Simulation summary

r²SCAN predicts that Mn₈Co₁₃As₈ (space group I4̄m2) has a net magnetic moment μ of 1.35 μB per atom.
GGA-PBEsol gives Li₂B₃C₃ (space group P6₃/mcm) a net magnetic moment μ of 0.00 μB per atom.
GGA-PBEsol gives Nb₂Ge (space group Pnma) a net magnetic moment μ of 0.00 μB per atom.
r²SCAN predicts that LaHfO₃F (space group Cc) has a net magnetic moment μ of 0.00 μB per atom.
r²SCAN+rVV10 gives MgSn₃Si₂Te₈ (space group R3̄m) a net magnetic moment μ of 0.00 μB per atom.
HSE gives KGaO₂ (potassium metagallate) (space group Pbca) a net magnetic moment μ of 0.00 μB per atom.
r²SCAN gives Pt2CuB2 (space group P-3m1) a net magnetic moment μ of 0.00 μB per atom.
r²SCAN gives SrCu₂O₄ (space group I4₁/a) a net magnetic moment μ of 0.00 μB per atom.
r²SCAN gives ThPI (space group R-3m) a net magnetic moment μ of 0.00 μB per atom.
GGA-PBEsol gives Zr₂Cd₃ (space group R3̄m) a net magnetic moment μ of 0.00 μB per atom.
HSE predicts that Cu₃PSe₄ (copper selenophosphate) (space group Pmn2₁) has a net magnetic moment μ of 0.00 μB per atom.
r²SCAN predicts that NaSr₃SiS₃ (space group P1̄) has a net magnetic moment μ of 0.00 μB per atom.